DFT results

Calculations on monoclinic Hf5C5O2 (C2/m) with DFT (PBE) yield a mean radius of the first coordination shell around the carbon site of 2.176 Å.